Simulation summary

Li2S·5H2O (Cmcm) by r²SCAN+rVV10 → occupation n_2p per O atom 5.0, occupied O 2p band center relative to the valence band maximum -4.47 eV, occupation n_1s per H atom 0.4, occupied H 1s band center relative to the valence band maximum -7.27 eV, occupation n_3p per S atom 5.1, occupied S 3p band center relative to the valence band maximum -0.26 eV
Cu3MnSe4 (P-43m) by r²SCAN → magnetization 0.13 T, P(EF) 100 %
BaIr2Zn2 (I4/mmm) by r²SCAN → CIELAB lightness L* 80, colour parameter a* 1, CIELAB b* 4, CIELAB chroma C* 4
Sn2Zn (Fm-3m) by r²SCAN → C_abs/V of a small sphere in water (400–700 nm) 16 μm²/μm³, C_abs/V of a small sphere in water (700–1350 nm) 0.96 μm²/μm³